triclinic Pb2SnSe3 (P-1, no. 2), indium substituting for tin, substitution level 1/4
functional: LDA
lattice parameter along the a axis: 4.222 Å
unit cell dimension b: 7.288 Å
lattice constant c: 11.21 Å
⟨d⟩ from the doped site to its 6 NNs: 2.946 Å
volume change per atom: -0.400 %